Computed values

crystal; symmetry; system; theory; remark; result
CdZnF4; I4_1/amd, tetragonal; -; DFT (PBE); doubtful; hole effective mass mh* harmonically averaged over directions 2.599 m_e
SrCaCd4As4; C2/m, monoclinic; -; DFT (PBEsol); -; bulk elastic modulus 54 GPa
MoIr; Pm-3m, cubic; -; r2SCAN meta-GGA; -; formation energy per atom 0.3 eV/atom
MgZnO2; P4/mmm; +1.5% biaxial strain in the (001) plane; rigid-ion Morse (force field); -; lowest q = 0 optical phonon frequency ν_opt (minus sign if imaginary) 185.6 1/cm